Simulation summary

Crystal  Symmetry  Functional  Theoretical band gap [eV]
magnesium lead titanium oxide MgPbTi2O6  Pmm2, #25  HSE06 hybrid DFT  4.09